Relaxed structures from a DFT study of the reaction Nb-O + H2S → Nb-SH + H-O of one molecule with one Nb-O bond in amorphous Nb2O5

They can include metastable forms, forms that only their symmetry keeps from distorting, and reference structures, such as a clean host or a free molecule. Many lattices were held, and may come from another functional. Learned potentials proposed many of the starting structures, and made any amorphous part.

A cell of the film after the reaction (2 H, 30 Nb, 75 O and 1 S atoms), relaxed in r2SCAN+rVV10:
108
Lattice="11.7496 0.6329 -0.6674 0.645 11.8443 -0.1247 -0.666 -0.1258 11.2873" pbc="T T T"
O 10.24 11.97 -0.623
S 5.572 10.093 -0.14
Nb 6.151 0.365 -0.012
Nb 10.459 3.83 0.232
O 2.106 1.218 0.318
O 2.864 9.49 0.32
Nb 5.204 5.612 0.354
Nb 11.291 10.773 0.382
O 4.744 1.442 0.599
O 11.26 2.101 0.618
O 11.823 6.719 0.608
O 3.72 4.239 0.756
O 8.966 4.955 0.816
O 7.922 10.565 0.92
Nb 8.549 8.71 1.213
O 10.535 9.199 1.193
O 7.258 1.124 1.436
O 6.467 4.892 1.406
O 4.286 6.953 1.354
Nb 3.43 2.571 1.476
O 7.276 7.466 1.701
Nb 3.141 8.433 1.74
O 1.095 10.827 1.903
O 10.982 4.118 2.086
Nb 1.022 0.798 2.189
O 10.198 11.668 2.177
O 1.733 2.881 2.264
Nb 8.137 5.757 2.332
O 9.624 7.168 2.339
Nb 11.663 7.494 2.344
H 5.32 0.988 2.638
O 1.535 7.916 2.555
Nb 8.463 11.673 2.574
O 2.958 0.559 2.679
O 4.011 9.624 2.886
O 6.144 11.991 2.963
O 4.395 2.84 3.107
O 8.272 9.699 3.188
O 8.883 4.759 3.741
O 6.669 6.03 3.743
O 0.515 1.371 3.876
O 0.563 5.41 3.889
Nb 4.468 11.24 3.879
Nb 0.557 3.361 4.06
O 11.577 8.558 4.066
O 8.331 11.877 4.561
O 5.858 10.28 4.703
O 2.368 3.523 4.798
O 2.765 10.91 4.827
O 11.196 3.891 4.903
Nb 4.167 2.996 5.01
Nb 7.676 9.691 5.058
O 6.079 2.235 5.299
O 5.081 4.625 5.431
O 7.281 8.002 5.397
O 3.755 1.094 5.453
Nb 9.383 4.082 5.536
Nb 6.188 6.163 5.489
O 8.617 2.456 5.714
O 4.684 7.335 5.704
Nb 11.23 9.068 5.813
O 9.572 9.774 5.773
Nb 7.143 1.088 6.198
O 8.022 5.55 6.167
O 10.497 7.266 6.295
O 0.527 10.12 6.424
Nb 2.331 10.546 6.569
O 2.938 8.8 6.803
O 7.351 10.763 6.752
O 4.446 10.952 7.049
O 3.743 3.048 7.142
O 10.035 4.619 7.222
O 1.751 0.484 7.544
O 5.604 1.001 7.481
Nb 9.375 6.449 7.528
O 3.15 5.778 7.608
Nb 4.117 7.437 7.563
Nb 3.658 1.145 7.665
O 5.83 6.388 7.718
O 8.216 1.131 7.86
O 8.179 7.88 7.907
Nb 6.018 10.655 8.174
O 0.395 8.287 8.291
O 5.577 8.818 8.312
Nb 2.952 4.181 8.672
O 10.592 6.862 9.023
O 2.52 2.202 9.114
O 8.117 5.674 9.148
Nb 6.978 7.051 9.227
O 3.069 7.957 9.209
O 1.856 10.565 9.244
O 4.169 0.203 9.335
O -0.386 1.132 9.453
O 1.387 4.695 9.549
O 7.268 11.234 9.532
Nb 1.24 0.695 9.695
Nb 7.931 1.183 9.676
Nb 1.451 8.715 9.769
O 4.259 4.464 9.865
O 6.24 1.739 10.229
O 8.72 2.778 10.232
O 11.45 9.901 10.252
H 3.831 10.303 10.428
O 11.12 4.42 10.494
O 5.529 6.588 10.485
O 7.799 8.156 10.706
Nb 0.126 5.604 10.795
O 1.295 7.053 10.997

A cell of the film with the gas or its products, at a minimum along the reaction's path (2 H, 30 Nb, 75 O and 1 S atoms), relaxed in r2SCAN+rVV10:
108
Lattice="11.51 -0.0138 0.5725 -0.0095 10.7479 0.6406 0.5719 0.6494 11.3502" pbc="T T T"
Nb 3.061 1.582 0.42
O 5.069 1.564 0.363
O 9.927 1.395 0.747
O 4.875 5.31 0.664
Nb 2.438 6.588 0.769
H 7.794 3.8 0.943
O 10.61 5.439 0.922
Nb 10.229 7.408 0.975
Nb 5.482 3.226 1.117
O 3.595 3.206 1.37
O 3.968 7.694 1.384
O 1.652 1.204 1.601
O 7.271 2.335 1.554
O 0.764 7.05 1.606
H 7.813 5.619 1.725
O 8.198 10.397 1.917
Nb 8.8 1.542 2.276
O 2.973 5.734 2.374
O 6.311 7.461 2.403
Nb 6.652 9.428 2.488
O 5.77 4.551 2.767
Nb 4.806 6.329 2.755
O 9.349 3.3 2.895
O 9.899 7.585 2.888
O 0.897 9.397 3.075
Nb 0.772 0.556 3.163
O 10.596 0.769 3.195
O 5.346 2.213 3.271
Nb 0.173 7.786 3.35
O 5.522 10.45 3.469
O 8.238 5.825 3.735
O 2.955 0.391 3.799
O 8.158 0.935 3.958
O 4.231 7.767 4.025
O 7.777 8.918 4.06
O 0.879 2.183 4.212
Nb 4.592 0.652 4.364
Nb 9.181 4.282 4.456
O 1.298 6.939 4.522
Nb 5.595 3.694 4.592
O 10.941 4.771 4.601
O 4.965 5.596 4.702
Nb 8.49 7.398 4.763
O 7.392 3.321 4.949
O 4.148 2.499 5.221
O 10.228 8.107 5.328
O 1.799 4.502 5.445
O 0.463 10.288 5.525
O 9.747 2.788 5.74
Nb 4.907 7.417 5.733
O 6.779 7.293 5.773
O 4.848 9.45 5.8
O 6.39 0.686 5.871
Nb 8.291 1.262 5.854
Nb 11.76 3.403 5.993
O 8.894 5.833 6.183
Nb 1.323 6.142 6.345
O 5.494 3.901 6.639
O 4.064 0.605 6.652
O 3.314 6.604 6.665
O 0.463 7.773 6.78
O 9.367 10.603 6.929
O 0.568 2.569 7.053
O 11.173 5.176 7.226
Nb 4.443 2.496 7.25
Nb 10.933 9.347 7.289
O 7.916 1.949 7.609
Nb 5.402 9.939 7.671
O 2.853 3.204 7.807
O 4.981 8.01 7.756
Nb 9.286 5.857 8.05
O 9.45 8.033 8.145
O 7.173 9.585 8.256
O 1.714 5.939 8.352
O 8.544 4.245 8.517
O 2.559 8.625 8.588
Nb 3.426 6.845 8.736
O 5.544 2.156 8.773
Nb 1.345 2.439 8.843
O 4.874 5.63 8.938
O 11.584 9.919 8.908
O 1.931 0.653 9.105
O 7.701 6.599 9.076
Nb 7.329 2.827 9.181
Nb 8.228 8.695 9.547
O 4.849 10.156 9.474
O 11.052 1.539 9.636
O 10.495 5.953 9.561
Nb 1.447 9.544 9.752
O 0.553 3.847 9.878
O 0.505 7.849 10.161
O 8.958 10.257 10.201
O 2.815 2.798 10.27
Nb 6.099 6.332 10.279
O 8.305 1.893 10.36
O 6.552 4.276 10.441
O 4.365 7.606 10.36
Nb 11.977 5.693 10.628
O 6.67 8.211 10.6
O 2.465 6.083 10.665
Nb 9.95 0.736 10.804
O 2.625 9.07 11.229
Nb 4.819 9.667 11.29
O 9.271 8.097 11.402
S 8.4 5.733 11.838
O 11.241 9.969 11.827
O 3.905 11.108 11.981
O 6.406 10.254 12.108

A cell of the film with the gas or its products, at a minimum along the reaction's path (2 H, 30 Nb, 75 O and 1 S atoms), relaxed in r2SCAN+rVV10:
108
Lattice="11.51 -0.0138 0.5725 -0.0095 10.7479 0.6406 0.5719 0.6494 11.3502" pbc="T T T"
Nb 3.148 1.675 0.408
O 5.09 5.394 0.634
O 9.888 1.445 0.732
Nb 2.38 6.647 0.757
O 10.553 5.452 0.932
Nb 5.662 3.262 1.044
Nb 10.176 7.424 0.977
O 3.731 3.27 1.306
O 3.957 7.711 1.367
O 1.766 1.268 1.64
O 7.266 2.25 1.631
O 0.717 7.072 1.616
H 8.202 5.153 1.891
O 8.23 10.373 1.933
Nb 8.825 1.522 2.31
O 2.987 5.723 2.287
O 6.314 7.462 2.415
Nb 6.654 9.429 2.494
Nb 4.818 6.313 2.717
O 5.751 4.523 2.769
O 9.343 3.283 2.946
O 9.86 7.603 2.896
Nb 0.829 0.572 3.14
O 10.656 0.792 3.146
O 0.906 9.415 3.058
O 5.359 2.168 3.325
O 5.509 10.432 3.469
O 8.243 5.797 3.726
O 2.945 0.356 3.831
Nb 11.647 7.812 3.929
O 8.209 0.888 4
O 4.212 7.751 4.002
O 7.754 8.927 4.091
O 0.876 2.154 4.264
Nb 4.584 0.639 4.39
Nb 9.157 4.265 4.509
O 1.254 6.935 4.504
Nb 5.569 3.67 4.592
O 10.923 4.739 4.644
O 4.921 5.577 4.676
Nb 8.465 7.387 4.747
O 7.374 3.301 4.973
O 4.095 2.499 5.224
O 10.195 8.119 5.326
O 1.764 4.498 5.466
O 0.434 10.28 5.504
O 6.743 7.255 5.744
Nb 4.874 7.4 5.707
O 9.729 2.769 5.788
O 4.845 9.425 5.804
O 6.371 0.683 5.878
Nb 8.266 1.245 5.876
Nb 11.733 3.377 6.023
O 8.87 5.844 6.178
Nb 1.285 6.145 6.331
O 4.051 0.588 6.64
O 5.466 3.889 6.638
O 3.256 6.633 6.654
O 0.43 7.776 6.774
O 9.348 10.596 6.975
O 0.541 2.591 7.102
Nb 4.408 2.485 7.241
O 11.132 5.183 7.25
Nb 10.918 9.361 7.284
O 7.888 1.945 7.635
Nb 5.384 9.912 7.684
O 2.828 3.202 7.816
O 4.963 7.983 7.77
Nb 9.274 5.85 8.05
O 9.436 8.027 8.166
O 7.161 9.58 8.241
O 1.654 5.947 8.352
O 8.512 4.248 8.488
O 2.517 8.653 8.603
Nb 3.35 6.871 8.724
O 5.51 2.15 8.766
Nb 1.339 2.462 8.886
O 4.764 5.612 8.915
O 11.578 9.942 8.906
O 1.929 0.676 9.138
O 7.666 6.609 9.083
Nb 7.285 2.824 9.181
O 4.821 10.155 9.473
O 10.433 5.937 9.604
Nb 8.214 8.701 9.557
O 11.054 1.538 9.662
Nb 1.4 9.582 9.768
O 0.524 3.864 9.921
Nb 6.026 6.379 10.166
O 8.932 10.272 10.207
O 2.815 2.853 10.288
O 8.304 1.93 10.366
O 6.575 4.366 10.356
O 4.308 7.603 10.352
Nb 11.944 5.711 10.643
O 6.615 8.251 10.551
O 2.411 6.107 10.68
Nb 9.915 0.757 10.809
O 11.985 7.849 10.751
O 2.606 9.127 11.245
Nb 4.817 9.702 11.305
O 9.224 8.08 11.405
O 5.731 2.283 11.579
H 9.312 4.546 11.772
O 11.214 9.976 11.826
S 8.357 5.457 12.006
O 3.959 11.17 11.988
O 6.426 10.259 12.11

A cell of the film with the gas or its products, at a minimum along the reaction's path (2 H, 30 Nb, 75 O and 1 S atoms), relaxed in r2SCAN+rVV10:
108
Lattice="11.51 -0.0138 0.5725 -0.0095 10.7479 0.6406 0.5719 0.6494 11.3502" pbc="T T T"
Nb 3.151 1.622 0.424
O 5.151 1.607 0.36
O 4.762 5.349 0.645
O 10.002 1.364 0.732
Nb 2.44 6.585 0.762
O 10.51 5.423 0.896
Nb 10.179 7.389 0.956
Nb 5.574 3.307 1.098
H 7.962 3.159 1.191
O 3.652 3.234 1.355
O 3.95 7.718 1.399
O 7.431 2.405 1.544
H 7.474 5.837 1.523
O 1.764 1.182 1.648
O 0.738 7.025 1.583
O 8.225 10.434 1.968
Nb 9.055 1.323 2.41
O 2.932 5.765 2.409
O 6.275 7.48 2.451
Nb 6.655 9.432 2.499
O 5.705 4.575 2.784
Nb 4.747 6.352 2.798
O 9.443 3.176 2.903
O 9.881 7.604 2.873
O 0.94 9.389 3.075
Nb 0.951 0.537 3.229
O 10.667 0.657 3.222
O 5.437 2.197 3.285
Nb 0.173 7.79 3.322
O 5.493 10.443 3.448
O 8.269 5.801 3.708
O 2.982 0.393 3.856
O 8.118 0.903 3.981
O 4.173 7.768 4.07
O 7.777 8.923 4.069
O 0.842 2.185 4.181
Nb 4.664 0.671 4.373
Nb 9.201 4.253 4.384
O 1.267 6.932 4.514
Nb 5.615 3.703 4.598
O 10.941 4.769 4.587
O 4.96 5.604 4.737
Nb 8.504 7.384 4.741
O 7.422 3.33 4.937
O 4.149 2.521 5.195
O 10.228 8.126 5.3
O 1.802 4.498 5.434
O 0.537 10.272 5.544
O 9.748 2.795 5.75
O 6.778 7.286 5.751
Nb 4.913 7.428 5.759
O 4.925 9.472 5.791
O 6.341 0.79 5.89
Nb 8.302 1.307 5.901
Nb 11.758 3.417 6.018
O 8.898 5.878 6.178
Nb 1.308 6.142 6.339
O 4.034 0.604 6.635
O 5.529 3.881 6.642
O 3.29 6.615 6.673
O 0.444 7.768 6.777
O 9.402 10.643 6.91
O 0.616 2.558 7.04
Nb 4.459 2.478 7.23
O 11.171 5.152 7.209
Nb 10.942 9.357 7.291
O 7.927 1.929 7.636
Nb 5.393 9.962 7.683
O 2.882 3.197 7.819
O 4.953 8.037 7.753
Nb 9.222 5.867 8.048
O 9.454 8.068 8.144
O 7.174 9.633 8.222
O 1.678 5.934 8.349
O 8.486 4.243 8.485
O 2.522 8.635 8.6
Nb 3.39 6.845 8.739
O 5.548 2.099 8.751
Nb 1.379 2.446 8.859
O 4.837 5.657 8.923
O 11.574 9.926 8.907
O 7.66 6.636 9.01
O 1.922 0.657 9.133
Nb 7.292 2.838 9.212
O 10.457 5.935 9.54
Nb 8.226 8.722 9.527
O 4.821 10.157 9.476
O 11.053 1.559 9.59
Nb 1.43 9.546 9.78
O 0.557 3.848 9.878
O 8.939 10.28 10.189
O 2.836 2.806 10.292
Nb 6.069 6.38 10.284
O 8.324 1.934 10.375
O 6.468 4.276 10.355
O 4.331 7.634 10.358
Nb 11.932 5.694 10.619
O 6.639 8.258 10.556
O 2.431 6.092 10.663
O 11.987 7.824 10.735
Nb 9.964 0.772 10.771
O 2.602 9.079 11.249
Nb 4.841 9.67 11.297
O 9.235 8.089 11.364
S 8.083 5.663 11.811
O 11.205 9.965 11.804
O 3.967 11.127 11.979
O 6.448 10.248 12.109

A cell of the film after the reaction (2 H, 30 Nb, 75 O and 1 S atoms), relaxed in r2SCAN+rVV10:
108
Lattice="11.51 -0.0138 0.5725 -0.0095 10.7479 0.6406 0.5719 0.6494 11.3502" pbc="T T T"
O 5.081 1.621 0.419
Nb 3.111 1.656 0.425
H 7.385 1.763 0.516
O 9.962 1.375 0.743
O 4.748 5.375 0.669
Nb 2.482 6.576 0.772
O 10.54 5.401 0.909
Nb 10.195 7.344 0.971
Nb 5.516 3.331 1.17
O 3.59 3.304 1.325
O 7.347 2.188 1.422
O 3.96 7.745 1.408
H 7.462 5.825 1.514
O 0.768 7.011 1.596
O 1.744 1.218 1.653
O 8.259 10.357 1.886
Nb 9.024 1.573 2.366
O 2.96 5.799 2.448
O 6.304 7.528 2.439
Nb 6.687 9.467 2.472
O 5.723 4.636 2.806
Nb 4.768 6.412 2.815
O 9.312 3.342 2.902
O 9.907 7.613 2.88
O 0.918 9.406 3.067
Nb 0.89 0.551 3.209
O 10.68 0.79 3.21
O 5.421 2.295 3.244
Nb 0.191 7.787 3.319
O 5.566 10.51 3.467
O 8.247 5.875 3.742
O 3.012 0.407 3.826
O 8.182 0.979 3.96
O 4.205 7.817 4.08
O 7.802 8.978 4.074
O 0.899 2.18 4.238
Nb 4.674 0.684 4.347
Nb 9.179 4.366 4.505
O 1.288 6.952 4.528
Nb 5.617 3.754 4.615
O 10.952 4.777 4.579
O 4.992 5.66 4.759
Nb 8.498 7.455 4.768
O 7.409 3.369 4.969
O 4.188 2.525 5.195
O 10.245 8.124 5.323
O 1.81 4.507 5.449
O 0.525 10.279 5.539
O 9.758 2.823 5.75
O 6.809 7.343 5.804
Nb 4.93 7.46 5.781
O 4.913 9.491 5.803
O 6.396 0.748 5.862
Nb 8.315 1.295 5.868
Nb 11.768 3.411 6.02
O 8.911 5.819 6.165
Nb 1.334 6.15 6.349
O 4.073 0.629 6.643
O 5.498 3.929 6.655
O 3.315 6.634 6.683
O 0.465 7.773 6.793
O 9.4 10.633 6.911
O 0.57 2.57 7.064
Nb 4.446 2.507 7.236
O 11.18 5.18 7.212
Nb 10.949 9.349 7.289
O 7.934 1.961 7.62
Nb 5.416 9.98 7.687
O 2.851 3.192 7.801
O 4.977 8.055 7.768
Nb 9.27 5.875 8.054
O 9.452 8.047 8.122
O 7.191 9.631 8.252
O 1.708 5.926 8.357
O 8.511 4.265 8.497
O 2.541 8.629 8.596
O 5.551 2.13 8.744
Nb 3.425 6.838 8.757
Nb 1.36 2.429 8.865
O 4.872 5.656 8.934
O 11.57 9.911 8.916
O 7.695 6.633 9.047
O 1.931 0.641 9.117
Nb 7.306 2.854 9.182
O 10.484 5.935 9.548
Nb 8.228 8.695 9.538
O 4.841 10.175 9.479
O 11.058 1.535 9.644
Nb 1.444 9.529 9.769
O 0.551 3.841 9.89
O 0.495 7.826 10.172
O 8.949 10.267 10.208
O 2.819 2.811 10.266
Nb 6.107 6.364 10.315
O 8.287 1.922 10.399
O 6.471 4.249 10.378
O 4.355 7.638 10.364
Nb 11.965 5.682 10.624
O 6.671 8.249 10.588
O 2.457 6.085 10.671
Nb 9.977 0.681 10.8
O 2.613 9.061 11.25
Nb 4.807 9.709 11.303
O 9.263 8.049 11.362
O 11.231 9.943 11.818
S 8.062 5.573 11.867
O 3.908 11.153 11.964
O 6.406 10.294 12.114

A cell of the film with the gas or its products, at a minimum along the reaction's path (2 H, 30 Nb, 75 O and 1 S atoms), relaxed in r2SCAN+rVV10:
108
Lattice="11.7496 0.6329 -0.6674 0.645 11.8443 -0.1247 -0.666 -0.1258 11.2873" pbc="T T T"
O 7.198 1.112 -0.37
Nb 10.402 3.828 0.245
O 1.901 1.048 0.287
Nb 5.354 5.605 0.328
O 3.256 9.395 0.275
Nb 11.536 10.754 0.548
Nb 6.429 11.869 0.488
O 4.597 1.456 0.574
O 11.699 6.794 0.641
O 11.269 2.142 0.769
O 9.032 5.016 0.838
O 4.127 4.11 0.946
O 8.097 10.608 0.974
Nb 8.592 8.752 1.212
O 10.564 9.296 1.296
O 4.296 6.747 1.406
O 6.601 4.948 1.529
Nb 3.031 8.135 1.53
O 7.267 7.574 1.7
O 5.476 10.788 1.679
Nb 3.721 2.596 1.859
O 1.343 10.872 2.024
O 10.408 11.933 1.993
Nb 1.106 0.897 2.146
O 11.096 4.217 2.084
O 6.801 0.975 2.2
O 1.905 2.929 2.215
Nb 8.124 5.849 2.364
O 9.61 7.256 2.353
Nb 11.625 7.595 2.44
O 1.368 8.018 2.458
O 3.083 0.63 2.74
Nb 8.745 11.686 2.659
O 3.884 9.061 2.959
O 8.418 9.805 3.312
Nb 4.451 10.81 3.336
O 4.672 2.876 3.436
O 8.925 4.893 3.77
O 6.738 6.256 3.798
O 0.682 1.526 3.922
O 0.622 5.536 3.905
Nb 0.614 3.439 4.068
O 11.488 8.677 4.122
O 5.978 10.728 4.329
O 8.622 12.07 4.563
O 2.973 10.912 4.708
O 2.457 3.803 4.778
O 11.273 4.105 4.944
Nb 7.7 9.998 5.14
Nb 4.152 3.245 5.269
O 5.242 4.78 5.538
Nb 6.232 6.394 5.53
O 7.13 8.362 5.493
Nb 9.463 4.297 5.562
O 3.607 1.415 5.735
O 8.74 2.633 5.667
O 4.662 7.46 5.687
O 5.982 2.295 5.935
Nb 11.236 9.25 5.884
O 9.543 9.94 5.948
Nb 7.382 1.27 6.247
O 8.089 5.806 6.157
O 10.546 7.419 6.367
O 0.568 10.228 6.364
Nb 2.431 10.649 6.429
O 7.144 11.285 6.553
O 2.89 8.89 6.762
O 3.596 3.35 7.286
O 10.02 4.793 7.284
O 4.268 11.103 7.276
O 2.922 5.949 7.481
Nb 4.026 7.498 7.536
O 1.543 0.533 7.571
Nb 3.376 1.359 7.616
Nb 9.385 6.642 7.579
O 5.738 6.493 7.744
O 8.144 8.045 7.883
O 7.987 1.42 8.002
O 0.415 8.426 8.329
O 5.573 8.924 8.287
Nb 5.976 10.774 8.362
O 4.957 0.997 8.491
Nb 2.538 4.436 8.642
O 11.082 1.824 8.809
O 7.728 11.01 9.014
O 2.274 2.336 9.124
O 8.042 5.834 9.116
Nb 6.929 7.24 9.193
O 10.443 7.165 9.161
O 3.098 8.031 9.196
O 0.863 4.85 9.261
O 1.753 10.666 9.357
Nb 0.982 0.805 9.69
Nb 7.972 0.816 9.836
S 5.884 3.8 9.821
Nb 1.518 8.852 9.79
O 3.504 5.05 9.999
O 5.309 10.879 10.165
H 5.241 2.711 10.283
H 7.062 3.445 10.381
O 8.657 2.583 10.453
O 10.994 4.498 10.457
O 5.557 6.734 10.523
O 9.951 11.679 10.571
O 7.823 8.241 10.708
Nb -0.06 5.725 10.863
O 1.356 6.986 11.113
O -0.027 9.165 11.124

A cell of the film with the gas or its products, at a minimum along the reaction's path (2 H, 30 Nb, 75 O and 1 S atoms), relaxed in r2SCAN+rVV10:
108
Lattice="11.7496 0.6329 -0.6674 0.645 11.8443 -0.1247 -0.666 -0.1258 11.2873" pbc="T T T"
O 7.035 1.229 -0.397
O 2.003 7.204 -0.101
O 1.782 0.884 0.26
Nb 10.392 3.887 0.304
O 3.084 9.546 0.29
Nb 5.299 5.615 0.475
Nb 11.358 10.829 0.463
Nb 6.293 12.01 0.467
O 4.461 1.647 0.63
O 11.675 6.795 0.643
O 11.204 2.175 0.804
O 8.971 5.038 0.881
O 7.933 10.634 0.966
O 3.866 4.394 1.21
O 4.381 6.992 1.342
Nb 8.506 8.787 1.264
O 10.476 9.334 1.254
O 6.565 4.888 1.541
Nb 2.983 8.257 1.528
O 7.217 7.541 1.701
O 5.349 10.949 1.681
Nb 3.649 2.728 1.953
O 1.173 10.868 2.011
O 10.269 11.984 1.963
Nb 1.045 0.861 2.104
O 11.063 4.263 2.123
O 6.715 1.045 2.185
O 1.796 2.917 2.165
Nb 8.129 5.866 2.422
O 9.566 7.281 2.377
Nb 11.616 7.587 2.448
O 1.365 7.994 2.495
Nb 8.617 11.696 2.606
O 2.98 0.71 2.802
O 3.85 9.167 2.961
O 8.342 9.777 3.274
Nb 4.396 10.903 3.386
O 4.739 2.851 3.466
O 8.96 4.917 3.805
O 6.72 6.197 3.832
O 0.621 1.519 3.92
O 0.605 5.544 3.928
Nb 0.615 3.396 4.077
O 11.439 8.681 4.1
O 5.964 10.751 4.306
O 8.575 12.013 4.535
O 2.491 3.744 4.717
O 2.913 10.856 4.754
O 11.287 4.07 4.966
Nb 7.643 9.946 5.13
Nb 4.173 3.18 5.285
O 7.051 8.318 5.502
Nb 9.484 4.259 5.585
O 5.255 4.704 5.604
Nb 6.213 6.341 5.591
O 3.631 1.323 5.671
O 8.704 2.614 5.679
O 4.606 7.344 5.792
Nb 11.179 9.199 5.873
O 9.478 9.875 5.919
O 5.99 2.219 6.007
Nb 7.403 1.167 6.223
O 8.096 5.76 6.198
O 10.541 7.352 6.314
O 0.512 10.165 6.384
Nb 2.382 10.526 6.469
O 7.112 11.191 6.556
O 2.855 8.756 6.812
O 3.529 3.232 7.259
O 10.028 4.737 7.309
O 4.201 10.996 7.288
O 1.492 0.478 7.492
Nb 3.339 1.208 7.541
Nb 9.402 6.618 7.582
O 5.892 6.5 7.733
Nb 4.112 7.517 7.683
O 8.191 1.109 7.909
O 3.244 5.816 7.92
O 8.199 8.024 7.917
H 7.614 3.845 8.215
O 0.363 8.361 8.32
O 4.957 0.907 8.394
O 5.551 8.847 8.424
Nb 5.974 10.754 8.437
O 11.099 1.897 8.724
S 6.475 3.391 8.769
Nb 2.889 4.197 8.887
O 10.645 7.041 9.066
O 7.621 11.02 9.116
O 2.363 2.143 9.153
O 8.201 5.861 9.21
O 1.667 10.617 9.235
Nb 6.986 7.195 9.263
O 3.051 8.06 9.272
Nb 0.952 0.736 9.647
O 1.325 4.723 9.71
Nb 7.841 1.066 9.814
Nb 1.423 8.833 9.789
H 6.731 4.073 9.893
O 4.147 4.34 10.18
O 5.137 10.979 10.18
O 11.567 9.875 10.383
O 8.669 2.651 10.484
O 10.979 4.495 10.473
O 5.596 6.513 10.47
O 9.745 11.811 10.562
O 7.742 8.287 10.742
Nb 0.032 5.676 10.924

A cell of the film with the gas or its products, at a minimum along the reaction's path (2 H, 30 Nb, 75 O and 1 S atoms), relaxed in r2SCAN+rVV10:
108
Lattice="11.7496 0.6329 -0.6674 0.645 11.8443 -0.1247 -0.666 -0.1258 11.2873" pbc="T T T"
O 7.191 1.067 -0.366
H 4.693 3.36 -0.053
Nb 10.387 3.841 0.227
Nb 5.483 5.642 0.209
O 1.882 1.074 0.309
O 3.294 9.307 0.297
Nb 6.429 11.806 0.419
Nb 11.511 10.787 0.512
O 4.545 1.322 0.584
O 11.707 6.803 0.629
O 4.248 3.814 0.715
O 11.253 2.14 0.767
O 9.047 5.032 0.839
O 8.105 10.582 0.951
Nb 8.629 8.739 1.179
O 10.599 9.317 1.296
O 4.172 6.495 1.362
O 6.622 4.975 1.528
Nb 3.069 8.001 1.521
O 5.485 10.713 1.649
O 7.286 7.588 1.698
O 10.374 11.978 1.932
Nb 3.727 2.413 1.976
O 1.323 10.869 2.023
Nb 1.076 0.882 2.132
O 11.131 4.218 2.057
O 6.745 0.94 2.192
O 1.968 2.943 2.238
O 9.633 7.267 2.345
Nb 8.128 5.865 2.367
Nb 11.641 7.612 2.452
O 1.423 7.96 2.462
Nb 8.727 11.694 2.629
O 3.112 0.597 2.722
O 3.966 8.921 2.95
O 8.454 9.812 3.301
Nb 4.492 10.685 3.285
O 4.681 2.906 3.457
O 8.953 4.903 3.763
O 6.752 6.254 3.797
O 0.712 1.532 3.907
O 0.604 5.538 3.918
Nb 0.624 3.45 4.062
O 11.531 8.705 4.114
O 5.985 10.641 4.312
O 8.624 12.086 4.532
O 2.999 10.885 4.637
O 2.459 3.84 4.787
O 11.284 4.077 4.93
Nb 7.757 9.99 5.123
Nb 4.139 3.291 5.326
Nb 9.474 4.3 5.546
O 5.253 4.806 5.542
Nb 6.266 6.412 5.534
O 7.21 8.347 5.478
O 3.579 1.452 5.745
O 8.733 2.645 5.656
O 4.723 7.503 5.683
O 5.971 2.301 5.91
Nb 11.291 9.298 5.883
O 9.588 9.975 5.943
O 8.123 5.811 6.147
Nb 7.375 1.278 6.218
O 10.588 7.458 6.349
O 0.605 10.273 6.346
Nb 2.488 10.663 6.377
O 7.156 11.285 6.508
O 2.89 8.89 6.71
O 4.283 11.106 7.219
O 3.621 3.374 7.307
O 10.075 4.818 7.251
O 2.953 5.969 7.467
Nb 4.051 7.533 7.525
O 1.57 0.522 7.596
Nb 3.39 1.37 7.628
Nb 9.442 6.654 7.551
O 5.756 6.479 7.747
O 8.167 8.05 7.87
O 7.984 1.415 7.97
O 5.591 8.922 8.219
O 0.447 8.473 8.327
Nb 6.012 10.767 8.313
O 4.983 0.973 8.457
Nb 2.565 4.486 8.664
O 11.104 1.862 8.793
O 7.729 11.006 8.985
O 2.304 2.355 9.139
O 8.123 5.832 9.085
Nb 6.985 7.206 9.148
O 10.472 7.195 9.137
O 0.869 4.847 9.236
O 3.125 8.084 9.162
O 1.77 10.695 9.434
Nb 0.999 0.835 9.696
Nb 7.958 0.867 9.818
Nb 1.546 8.875 9.813
S 5.731 3.758 9.97
O 3.441 5.237 10.02
O 5.287 10.834 10.108
O 8.65 2.583 10.441
O 10.983 4.498 10.438
O 5.584 6.89 10.54
O 9.937 11.691 10.506
O 7.9 8.201 10.691
H 6.64 3.306 10.84
Nb -0.064 5.731 10.857
O 1.345 6.99 11.071
O -0.018 9.186 11.123
